1. Fe3IrSi4 in No. 146, Ge-for-Si substitution (next to 6 Fe, 1 Ir and 6 Si), sublattice concentration 1/16: r2SCAN (remark: doubtful: the cells may differ in a second way, such as a distortion that only some of them made, so their differences needn't come from the stated change) average of the 13 shortest interatomic distances from the doping site 2.660 Å
2. Ag2In5 in No. 139, Ge-for-In substitution (site 2 of 3), sublattice concentration 1/25: r2SCAN average of the 13 shortest interatomic distances from the doping site 3.191 Å, atomic volume change ΔΩ/Ω0 -0.663 %